* LiTa3O8 in P21/c: DFT-r2SCAN elastic tensor component C11 207 GPa, elastic tensor component C12 74.8 GPa, elastic tensor component C13 72.3 GPa, elastic tensor component C22 230 GPa, elastic tensor component C23 79.5 GPa, elastic tensor component C33 197 GPa
* Ba3ScP3 in P21/c: r2SCAN+rVV10 elastic tensor component C46 2.6 GPa